Calculated properties

r²SCAN on r²SCAN+rVV10 geometries run on S-site-doped 2H-WS2 (P63/mmc) with an atomic ratio Te/(S + Te) of 1% (3.7×10²⁰ cm⁻³), bulk layered crystal, periodic array of neutral dopants, at the undoped r2SCAN+rVV10 lattice, no spin-orbit coupling (remark: not checked against measurements) finished: EC at 0.25 of K→H minus E_CBM (undoped host) = 0.169 eV, doping-induced change in the energy of the conduction valley at 0.25 of the way along K→H relative to the CBM = 0.025 eV